Relaxed structures from a DFT study of NiCl adsorbed on Ni/Si-terminated NiSi(111) precovered with 7.8 Ni per nm²

They can include metastable forms and reference structures, such as a clean host or a free molecule. Learned potentials proposed many of the starting structures, and made any amorphous part.

A slab (ClNi52Si48), relaxed in rev-vdW-DF2 with the first 51 atoms held:
101
Lattice="12.2077 0 0 -3.6401 9.4845 0 0 0 25" pbc="T T F"
Si 10.925 0.632 6
Si 5.643 3.794 6
Si 0.36 6.955 6
Ni 10.224 2.833 6.214
Ni 4.942 5.995 6.214
Ni -0.341 9.156 6.214
Si 5.426 0.475 6.349
Si 0.144 3.637 6.349
Si 7.069 6.798 6.349
Si 1.746 1.488 6.425
Si 8.671 4.65 6.425
Si 3.389 7.811 6.425
Ni 3.874 2.291 6.56
Ni -1.409 5.453 6.56
Ni 5.516 8.614 6.56
Si 8.455 1.331 6.774
Si 3.172 4.492 6.774
Si -2.11 7.654 6.774
Ni 6.365 2.25 7.511
Ni 1.083 5.412 7.511
Ni 8.008 8.573 7.511
Ni -0.119 1.743 7.78
Ni 6.806 4.905 7.78
Ni 1.523 8.066 7.78
Si 9.998 2.662 8.517
Si 4.716 5.824 8.517
Si -0.567 8.985 8.517
Ni 2.372 1.702 8.731
Ni 9.297 4.863 8.731
Ni 4.015 8.025 8.731
Si 6.102 0.357 8.942
Si 4.499 2.505 8.866
Si 0.82 3.518 8.942
Si -0.783 5.667 8.866
Si 7.745 6.68 8.942
Si 6.142 8.828 8.866
Ni 8.229 1.16 9.077
Ni 2.947 4.321 9.077
Ni -2.336 7.483 9.077
Si 0.603 0.2 9.291
Si 7.528 3.361 9.291
Si 2.246 6.522 9.291
Ni 10.721 1.119 10.028
Ni 5.438 4.28 10.028
Ni 0.156 7.441 10.028
Ni 4.236 0.612 10.296
Ni -1.046 3.773 10.296
Ni 5.879 6.934 10.296
Si 2.147 1.531 11.033
Si 9.072 4.692 11.033
Si 3.789 7.854 11.033
Ni 6.733 0.566 11.226
Ni 1.428 3.735 11.235
Ni 8.376 6.902 11.233
Si 8.866 1.372 11.438
Si 5.208 2.378 11.435
Si 3.56 4.537 11.389
Si -0.076 5.55 11.43
Si -1.695 7.707 11.443
Si 6.854 8.713 11.432
Ni 0.409 0.049 11.633
Ni 7.326 3.198 11.624
Ni 2.045 6.374 11.608
Si -0.368 2.234 11.8
Si 6.583 5.398 11.794
Si 1.278 8.558 11.802
Ni 9.755 3.146 12.59
Ni 4.47 6.317 12.59
Ni -0.804 9.473 12.611
Ni 3.337 2.561 12.717
Ni -1.923 5.735 12.739
Ni 4.998 8.895 12.735
Si 6.443 0.327 13.507
Si 1.174 3.472 13.521
Si 8.078 6.645 13.512
Ni 5.78 2.559 13.696
Ni 0.519 5.681 13.688
Ni 7.428 8.85 13.696
Si 4.266 4.337 13.82
Si 9.582 1.057 14.043
Ni -0.522 1.952 14.018
Ni 6.401 5.124 14.014
Si -0.969 7.384 14.024
Ni 1.123 8.293 14.031
Si 0.941 0.206 14.104
Si 7.854 3.356 14.083
Si 2.58 6.536 14.065
Si -1.12 4.227 14.413
Si 5.795 7.382 14.437
Si 4.192 1.081 14.491
Ni 9.024 5.14 14.83
Ni 3.747 8.283 14.829
Ni 2.093 1.998 14.883
Ni 7.647 1.326 15.102
Ni 2.316 4.526 15.128
Ni -2.902 7.636 15.087
Ni 9.627 2.83 15.371
Ni -0.927 9.134 15.372
Ni 4.367 5.924 15.46
Ni 4.266 3.052 15.645
Cl 3.505 4.556 17.136

A slab (ClNi52Si48), relaxed in rev-vdW-DF2 with the first 51 atoms held:
101
Lattice="12.2077 0 0 -3.6401 9.4845 0 0 0 25" pbc="T T F"
Si 10.925 0.632 6
Si 5.643 3.794 6
Si 0.36 6.955 6
Ni 10.224 2.833 6.214
Ni 4.942 5.995 6.214
Ni -0.341 9.156 6.214
Si 5.426 0.475 6.349
Si 0.144 3.637 6.349
Si 7.069 6.798 6.349
Si 1.746 1.488 6.425
Si 8.671 4.65 6.425
Si 3.389 7.811 6.425
Ni 3.874 2.291 6.56
Ni -1.409 5.453 6.56
Ni 5.516 8.614 6.56
Si 8.455 1.331 6.774
Si 3.172 4.492 6.774
Si -2.11 7.654 6.774
Ni 6.365 2.25 7.511
Ni 1.083 5.412 7.511
Ni 8.008 8.573 7.511
Ni -0.119 1.743 7.78
Ni 6.806 4.905 7.78
Ni 1.523 8.066 7.78
Si 9.998 2.662 8.517
Si 4.716 5.824 8.517
Si -0.567 8.985 8.517
Ni 2.372 1.702 8.731
Ni 9.297 4.863 8.731
Ni 4.015 8.025 8.731
Si 6.102 0.357 8.942
Si 4.499 2.505 8.866
Si 0.82 3.518 8.942
Si -0.783 5.667 8.866
Si 7.745 6.68 8.942
Si 6.142 8.828 8.866
Ni 8.229 1.16 9.077
Ni 2.947 4.321 9.077
Ni -2.336 7.483 9.077
Si 0.603 0.2 9.291
Si 7.528 3.361 9.291
Si 2.246 6.522 9.291
Ni 10.721 1.119 10.028
Ni 5.438 4.28 10.028
Ni 0.156 7.441 10.028
Ni 4.236 0.612 10.296
Ni -1.046 3.773 10.296
Ni 5.879 6.934 10.296
Si 2.147 1.531 11.033
Si 9.072 4.692 11.033
Si 3.789 7.854 11.033
Ni 1.441 3.739 11.246
Ni 8.37 6.896 11.236
Ni 6.721 0.576 11.254
Si 8.864 1.356 11.436
Si 5.207 2.391 11.415
Si 3.579 4.538 11.435
Si -0.073 5.552 11.414
Si -1.705 7.693 11.429
Si 6.862 8.706 11.437
Ni 0.409 0.044 11.634
Ni 7.34 3.201 11.614
Ni 2.054 6.371 11.63
Si -0.36 2.23 11.793
Si 6.576 5.393 11.794
Si 1.285 8.56 11.794
Ni 9.762 3.13 12.574
Ni 4.485 6.294 12.587
Ni -0.803 9.459 12.58
Ni 3.344 2.581 12.73
Ni -1.922 5.724 12.726
Ni 4.997 8.866 12.734
Si 1.146 3.431 13.522
Si 8.081 6.631 13.523
Si 6.523 0.323 13.554
Ni 5.811 2.507 13.637
Ni 0.519 5.644 13.659
Ni 7.416 8.835 13.707
Si 9.541 1.056 14.027
Ni -0.533 1.898 13.997
Si 4.333 4.199 14.03
Ni 6.428 5.066 14.003
Si -0.949 7.375 13.986
Ni 1.152 8.21 14.006
Si 0.945 0.139 14.12
Si 7.892 3.296 14.072
Si 2.599 6.45 14.095
Si 4.092 1.083 14.324
Si -1.119 4.201 14.392
Si 5.802 7.356 14.417
Ni 9.024 5.105 14.815
Ni 2.064 1.926 14.853
Ni 3.72 8.238 14.852
Ni 2.395 4.42 15.087
Ni -2.855 7.597 15.087
Ni 7.664 1.33 15.273
Ni 9.668 2.81 15.387
Ni 4.377 5.931 15.389
Ni -0.828 9.087 15.403
Ni 5.513 0.248 15.776
Cl 6.741 1.195 17.313

A slab (ClNi52Si48), relaxed in rev-vdW-DF2 with the first 51 atoms held:
101
Lattice="12.2077 0 0 -3.6401 9.4845 0 0 0 25" pbc="T T F"
Si 10.925 0.632 6
Si 5.643 3.794 6
Si 0.36 6.955 6
Ni 10.224 2.833 6.214
Ni 4.942 5.995 6.214
Ni -0.341 9.156 6.214
Si 5.426 0.475 6.349
Si 0.144 3.637 6.349
Si 7.069 6.798 6.349
Si 1.746 1.488 6.425
Si 8.671 4.65 6.425
Si 3.389 7.811 6.425
Ni 3.874 2.291 6.56
Ni -1.409 5.453 6.56
Ni 5.516 8.614 6.56
Si 8.455 1.331 6.774
Si 3.172 4.492 6.774
Si -2.11 7.654 6.774
Ni 6.365 2.25 7.511
Ni 1.083 5.412 7.511
Ni 8.008 8.573 7.511
Ni -0.119 1.743 7.78
Ni 6.806 4.905 7.78
Ni 1.523 8.066 7.78
Si 9.998 2.662 8.517
Si 4.716 5.824 8.517
Si -0.567 8.985 8.517
Ni 2.372 1.702 8.731
Ni 9.297 4.863 8.731
Ni 4.015 8.025 8.731
Si 6.102 0.357 8.942
Si 4.499 2.505 8.866
Si 0.82 3.518 8.942
Si -0.783 5.667 8.866
Si 7.745 6.68 8.942
Si 6.142 8.828 8.866
Ni 8.229 1.16 9.077
Ni 2.947 4.321 9.077
Ni -2.336 7.483 9.077
Si 0.603 0.2 9.291
Si 7.528 3.361 9.291
Si 2.246 6.522 9.291
Ni 10.721 1.119 10.028
Ni 5.438 4.28 10.028
Ni 0.156 7.441 10.028
Ni 4.236 0.612 10.296
Ni -1.046 3.773 10.296
Ni 5.879 6.934 10.296
Si 2.147 1.531 11.033
Si 9.072 4.692 11.033
Si 3.789 7.854 11.033
Ni 6.737 0.569 11.222
Ni 1.434 3.735 11.237
Ni 8.371 6.897 11.237
Si 8.87 1.374 11.441
Si 5.206 2.383 11.434
Si 3.564 4.539 11.4
Si -0.069 5.549 11.428
Si -1.696 7.699 11.445
Si 6.856 8.713 11.425
Ni 0.414 0.044 11.628
Ni 7.323 3.198 11.633
Ni 2.049 6.38 11.625
Si -0.366 2.233 11.799
Si 6.575 5.394 11.8
Si 1.286 8.561 11.793
Ni 9.756 3.146 12.592
Ni 4.486 6.314 12.57
Ni -0.801 9.469 12.607
Ni 3.329 2.557 12.725
Ni -1.919 5.722 12.731
Ni 4.999 8.896 12.728
Si 6.461 0.32 13.501
Si 1.182 3.451 13.521
Si 8.085 6.639 13.513
Ni 5.78 2.559 13.703
Ni 0.533 5.66 13.684
Ni 7.438 8.85 13.68
Si 4.25 4.338 13.86
Ni -0.535 1.943 14.009
Ni 6.404 5.118 14.029
Si -0.961 7.35 14.027
Ni 1.135 8.264 14.009
Si 0.944 0.21 14.089
Si 9.577 1.033 14.073
Si 7.862 3.357 14.079
Si 2.594 6.506 14.109
Si 4.192 1.048 14.42
Si -1.107 4.218 14.415
Si 5.807 7.397 14.422
Ni 9.035 5.14 14.831
Ni 3.75 8.29 14.836
Ni 2.065 1.994 14.949
Ni 7.633 1.336 15.11
Ni -2.899 7.639 15.081
Ni 2.329 4.518 15.17
Ni -0.914 9.117 15.338
Ni 9.628 2.827 15.367
Ni 4.392 5.948 15.393
Ni 4.292 2.983 15.633
Cl 2.53 3.127 17.02

A slab (ClNi52Si48), relaxed in rev-vdW-DF2 with the first 51 atoms held:
101
Lattice="12.2077 0 0 -3.6401 9.4845 0 0 0 25" pbc="T T F"
Si 10.925 0.632 6
Si 5.643 3.794 6
Si 0.36 6.955 6
Ni 10.224 2.833 6.214
Ni 4.942 5.995 6.214
Ni -0.341 9.156 6.214
Si 5.426 0.475 6.349
Si 0.144 3.637 6.349
Si 7.069 6.798 6.349
Si 1.746 1.488 6.425
Si 8.671 4.65 6.425
Si 3.389 7.811 6.425
Ni 3.874 2.291 6.56
Ni -1.409 5.453 6.56
Ni 5.516 8.614 6.56
Si 8.455 1.331 6.774
Si 3.172 4.492 6.774
Si -2.11 7.654 6.774
Ni 6.365 2.25 7.511
Ni 1.083 5.412 7.511
Ni 8.008 8.573 7.511
Ni -0.119 1.743 7.78
Ni 6.806 4.905 7.78
Ni 1.523 8.066 7.78
Si 9.998 2.662 8.517
Si 4.716 5.824 8.517
Si -0.567 8.985 8.517
Ni 2.372 1.702 8.731
Ni 9.297 4.863 8.731
Ni 4.015 8.025 8.731
Si 6.102 0.357 8.942
Si 4.499 2.505 8.866
Si 0.82 3.518 8.942
Si -0.783 5.667 8.866
Si 7.745 6.68 8.942
Si 6.142 8.828 8.866
Ni 8.229 1.16 9.077
Ni 2.947 4.321 9.077
Ni -2.336 7.483 9.077
Si 0.603 0.2 9.291
Si 7.528 3.361 9.291
Si 2.246 6.522 9.291
Ni 10.721 1.119 10.028
Ni 5.438 4.28 10.028
Ni 0.156 7.441 10.028
Ni 4.236 0.612 10.296
Ni -1.046 3.773 10.296
Ni 5.879 6.934 10.296
Si 2.147 1.531 11.033
Si 9.072 4.692 11.033
Si 3.789 7.854 11.033
Ni 6.734 0.58 11.216
Ni 1.468 3.74 11.216
Ni 8.346 6.895 11.263
Si 5.23 2.392 11.424
Si -0.064 5.548 11.407
Si -1.733 7.7 11.374
Si 6.85 8.709 11.444
Si 8.872 1.378 11.451
Si 3.596 4.56 11.466
Ni 2.058 6.348 11.545
Ni 0.404 0.056 11.639
Ni 7.346 3.213 11.637
Si -0.351 2.243 11.783
Si 6.538 5.401 11.828
Si 1.32 8.52 11.8
Ni 9.778 3.15 12.607
Ni 4.484 6.317 12.632
Ni -0.776 9.46 12.552
Ni 3.372 2.548 12.713
Ni -1.927 5.708 12.715
Ni 4.99 8.883 12.749
Si 6.449 0.327 13.482
Si 1.218 3.446 13.466
Ni 0.614 5.681 13.624
Si 8.107 6.562 13.574
Ni 5.793 2.547 13.694
Ni 7.472 8.775 13.705
Si -1.014 7.488 13.776
Si 9.641 1.016 14.016
Ni -0.471 1.928 13.993
Si 4.225 4.218 14.038
Ni 6.346 5.105 14.044
Ni 1.123 8.278 14.037
Si 0.964 0.15 14.125
Si 7.876 3.406 14.131
Si 4.179 1.086 14.405
Si -1.027 4.256 14.416
Si 5.728 7.379 14.423
Ni 2.123 1.944 14.838
Ni 3.617 8.248 14.789
Ni 7.699 1.3 15.047
Ni 9.124 5.157 14.983
Ni 2.272 4.402 15.171
Ni -2.833 7.615 15.161
Ni 9.701 2.803 15.291
Ni 4.226 5.972 15.333
Si 2.062 6.637 15.281
Ni -0.846 9.097 15.371
Ni -0.383 6.434 15.656
Cl -2.284 6.311 16.955

A slab (ClNi52Si48), relaxed in rev-vdW-DF2 with the first 51 atoms held:
101
Lattice="12.2077 0 0 -3.6401 9.4845 0 0 0 25" pbc="T T F"
Si 10.925 0.632 6
Si 5.643 3.794 6
Si 0.36 6.955 6
Ni 10.224 2.833 6.214
Ni 4.942 5.995 6.214
Ni -0.341 9.156 6.214
Si 5.426 0.475 6.349
Si 0.144 3.637 6.349
Si 7.069 6.798 6.349
Si 1.746 1.488 6.425
Si 8.671 4.65 6.425
Si 3.389 7.811 6.425
Ni 3.874 2.291 6.56
Ni -1.409 5.453 6.56
Ni 5.516 8.614 6.56
Si 8.455 1.331 6.774
Si 3.172 4.492 6.774
Si -2.11 7.654 6.774
Ni 6.365 2.25 7.511
Ni 1.083 5.412 7.511
Ni 8.008 8.573 7.511
Ni -0.119 1.743 7.78
Ni 6.806 4.905 7.78
Ni 1.523 8.066 7.78
Si 9.998 2.662 8.517
Si 4.716 5.824 8.517
Si -0.567 8.985 8.517
Ni 2.372 1.702 8.731
Ni 9.297 4.863 8.731
Ni 4.015 8.025 8.731
Si 6.102 0.357 8.942
Si 4.499 2.505 8.866
Si 0.82 3.518 8.942
Si -0.783 5.667 8.866
Si 7.745 6.68 8.942
Si 6.142 8.828 8.866
Ni 8.229 1.16 9.077
Ni 2.947 4.321 9.077
Ni -2.336 7.483 9.077
Si 0.603 0.2 9.291
Si 7.528 3.361 9.291
Si 2.246 6.522 9.291
Ni 10.721 1.119 10.028
Ni 5.438 4.28 10.028
Ni 0.156 7.441 10.028
Ni 4.236 0.612 10.296
Ni -1.046 3.773 10.296
Ni 5.879 6.934 10.296
Si 2.147 1.531 11.033
Si 9.072 4.692 11.033
Si 3.789 7.854 11.033
Ni 6.728 0.573 11.238
Ni 1.449 3.735 11.228
Ni 8.363 6.903 11.262
Si 8.864 1.377 11.434
Si 5.218 2.389 11.417
Si 3.581 4.529 11.433
Si -0.071 5.545 11.436
Si -1.704 7.683 11.439
Si 6.851 8.714 11.419
Ni 0.416 0.045 11.622
Ni 7.341 3.208 11.629
Ni 2.049 6.367 11.629
Si -0.344 2.233 11.785
Si 6.569 5.402 11.801
Si 1.282 8.552 11.791
Ni 9.771 3.131 12.587
Ni 4.47 6.298 12.581
Ni -0.8 9.453 12.58
Ni 3.366 2.555 12.721
Ni 4.98 8.905 12.723
Ni -1.941 5.701 12.75
Si 6.432 0.284 13.512
Si 1.177 3.465 13.511
Si 8.153 6.595 13.563
Ni 7.463 8.804 13.642
Ni 5.812 2.491 13.669
Ni 0.497 5.673 13.696
Si 9.631 1.019 14.014
Ni -0.482 1.895 13.988
Si 4.311 4.19 14.016
Ni 6.4 5.028 13.993
Si -1.008 7.387 14.007
Ni 1.116 8.23 13.996
Si 0.962 0.115 14.105
Si 7.898 3.339 14.093
Si 2.585 6.469 14.114
Si 5.703 7.429 14.322
Si 4.174 1.045 14.396
Si -1.091 4.178 14.391
Ni 2.106 1.938 14.81
Ni 3.681 8.271 14.864
Ni 9.087 5.121 14.968
Ni 7.691 1.278 15.065
Ni 2.402 4.446 15.098
Ni -2.881 7.638 15.249
Ni 9.674 2.764 15.346
Ni 4.43 5.935 15.396
Ni -0.882 9.127 15.386
Ni 7.118 6.604 15.737
Cl 8.894 6.203 17.057
